Simulation summary

compound; space group; theory; result
Mg3Fe3O8; R-3m; r²SCAN+U; "Fe 3d orbital occupancy per atom 5.7; occupied Fe 3d band centre relative to E_F -5.56 eV; O 2p orbital occupancy per atom 5.3; occupied O 2p band centre relative to E_F -2.64 eV"
Sc2In3Al; Cmmm; r2SCAN meta-GGA; "Al 3p orbital occupancy per atom 2.0; occupied Al 3p band centre relative to E_F -3.29 eV"
VFeNiGa; I-4m2; r2SCAN meta-GGA; "V 3d orbital occupancy per atom 3.9; occupied V 3d band centre relative to E_F -2.31 eV; Fe 3d orbital occupancy per atom 6.9; occupied Fe 3d band centre relative to E_F -2.29 eV; Ni 3d orbital occupancy per atom 8.8; occupied Ni 3d band centre relative to E_F -2.52 eV"
CoRh3Ir4; C2/m; r2SCAN meta-GGA; "Co 3d orbital occupancy per atom 7.6; occupied Co 3d band centre relative to E_F -2.84 eV; Rh 4d orbital occupancy per atom 8.2; occupied Rh 4d band centre relative to E_F -3.25 eV; Ir 5d orbital occupancy per atom 7.8; occupied Ir 5d band centre relative to E_F -3.76 eV"
NaTlZnCl4; P2_1/m; r²SCAN+rVV10; "Tl 6s orbital occupancy per atom 2.0; VBM-referenced center of mass of the occupied Tl 6s partial DOS -2.79 eV; Tl 6p orbital occupancy per atom 0.7; Zn 3d orbital occupancy per atom 10; VBM-referenced center of mass of the occupied Zn 3d partial DOS -5.24 eV; Cl 3p orbital occupancy per atom 5.6"
AcZn2AlSi; Imm2; r2SCAN meta-GGA; "Al 3p orbital occupancy per atom 2.5; occupied Al 3p band centre relative to E_F -3.80 eV; Si 3p orbital occupancy per atom 3.2; occupied Si 3p band centre relative to E_F -3.41 eV"
CaCu2Zn2; I4/mmm; r2SCAN meta-GGA; "Cu 3d orbital occupancy per atom 9.8; occupied Cu 3d band centre relative to E_F -3.20 eV; Zn 3d orbital occupancy per atom 10; occupied Zn 3d band centre relative to E_F -7.47 eV"
ordered BaZr0.25Ti0.75O3; R-3m; r2SCAN meta-GGA; "O 2p orbital occupancy per atom 5.1; VBM-referenced center of mass of the occupied O 2p partial DOS -2.11 eV"